Simulation summary

| formula | space group | system | method | remark | result |
|---|---|---|---|---|---|
| IrNiCu<sub>2</sub> | C2/m, #12 | +2% biaxial strain in (100), no Poisson relaxation | PBEsol | - | electronic DOS in a window of about ±0.2 eV centered on the Fermi energy 1.095 states/eV per atom; average electron speed at the Fermi level 2.606 10⁵ m/s; total energy per atom referenced to zero strain 16.42 meV atom⁻¹; average in-plane normal stress (+ tensile, − compressive) 10.30 GPa |
| ordered Sc<sub>3</sub>Te<sub>0.5</sub>Se<sub>0.5</sub> | Amm2, #38 | under biaxial strain of +2% in the (001) plane | LDA | doubtful: the average over energy may be far from the value at the Fermi level itself, and can even change the other way | electronic DOS in a window of about ±0.2 eV centered on the Fermi energy 1.260 states/eV per atom |
| Rh2AuGe | Fm-3m | - | PBEsol+SOC | - | electronic DOS in a window of about ±0.2 eV centered on the Fermi energy 0.604 states/eV per atom; average electron speed at the Fermi level 3.575 10⁵ m/s |
| Ti<sub>3</sub>CoPd<sub>2</sub>Ge<sub>3</sub> | Amm2, #38 | under biaxial strain of +0.5% in the (001) plane | PBEsol | - | electronic DOS in a window of about ±0.2 eV centered on the Fermi energy 0.821 states/eV per atom; total energy per atom referenced to zero strain 0.390 meV atom⁻¹; average in-plane normal stress (+ tensile, − compressive) 1.257 GPa |
| YbCo<sub>2</sub>Ga<sub>2</sub> | I4/mmm, #139 | - | HSE06 | - | electronic DOS in a window of about ±0.2 eV centered on the Fermi energy 0.484 states/eV per atom |
| As2S2Te | I4/mmm | on the lattice of Sb2S2Te | LDA | - | electronic DOS in a window of about ±0.2 eV centered on the Fermi energy 0.474 states/eV per atom |
| TiTaIrNi<sub>5</sub> | Pmm2, #25 | under biaxial strain of -0.5% in the (010) plane | r²SCAN | doubtful: the average over energy may be far from the value at the Fermi level itself, and can even change the other way | electronic DOS in a window of about ±0.2 eV centered on the Fermi energy 0.305 states/eV per atom |
| RhCuZn<sub>4</sub> | C2/m, #12 | - | LDA (VWN) | - | electronic DOS in a window of about ±0.2 eV centered on the Fermi energy 0.343 states/eV per atom |
| NbIr<sub>2</sub>Al<sub>3</sub> | P4/mmm, #123 | - | LDA | - | electronic DOS in a window of about ±0.2 eV centered on the Fermi energy 0.234 states/eV per atom |
| Ti<sub>2</sub>GaN | P6<sub>3</sub>/mmc, #194 | uniaxially strained by +2.25% along [0001] | r²SCAN+D3(BJ) | - | electronic DOS in a window of about ±0.2 eV centered on the Fermi energy 0.392 states/eV per atom; total energy per atom referenced to zero strain 5.134 meV atom⁻¹; longitudinal stress in uniaxial tension (+) or compression (−) 5.811 GPa |
| TiCo<sub>4</sub>Al<sub>3</sub> | I4/mmm, #139 | at p = 9 GPa | WC | - | electronic DOS in a window of about ±0.2 eV centered on the Fermi energy 0.646 states/eV per atom; spin polarisation in the vicinity of the Fermi level 37.22 %; largest single-site spin moment (m<sub>max</sub>) 0.227 μ_B |
| Sc<sub>3</sub>Fe<sub>2</sub>Cu | P4/mmm, #123 | - | LDA | - | electronic DOS in a window of about ±0.2 eV centered on the Fermi energy 0.885 states/eV per atom |
| ScRhSnAl<sub>4</sub> | P4/mmm, #123 | +1% biaxial strain in (100), no Poisson relaxation | HISS | - | electronic DOS in a window of about ±0.2 eV centered on the Fermi energy 0.239 states/eV per atom; total energy per atom referenced to zero strain 2.835 meV atom⁻¹; average in-plane normal stress (+ tensile, − compressive) 2.548 GPa |
| Co<sub>4</sub>Ni<sub>3</sub>Ga | I4/mmm, #139 | at the lattice parameters of Pt<sub>4</sub>Ni<sub>3</sub>Ga | PBEsol | - | electronic DOS in a window of about ±0.2 eV centered on the Fermi energy 1.710 states/eV per atom; spin polarisation in the vicinity of the Fermi level -76.22 %; largest single-site spin moment (m<sub>max</sub>) 1.676 μ_B; orbital magnetic moment μ<sub>L</sub> of the most magnetic species 0.121 μ_B |
| Mn3Co5 | Pmm2 | - | PBEsol | - | electronic DOS in a window of about ±0.2 eV centered on the Fermi energy 1.242 states/eV per atom; spin polarisation in the vicinity of the Fermi level 10.46 %; largest single-site spin moment (m<sub>max</sub>) 0.999 μ_B |
| Nb3Ni2 | P63/mmc | on the lattice of Nb3Pt2 | MS0 | - | electronic DOS in a window of about ±0.2 eV centered on the Fermi energy 1.291 states/eV per atom |